| crystal | case | theory | remark | segregation energy from its most stable site in bulk RuAl (negative if bound) [eV] |
|---|---|---|---|---|
| interstitial C at the asymmetric 52.2° grain boundary (3 -4 0)/(2 -11 10) (Σ75) in CsCl-type RuAl | site ranked 113 of 125 from the most stable by a learned potential, 0.75 solute atoms per nm² | GGA-PBEsol | not checked against measurements | 1.22 |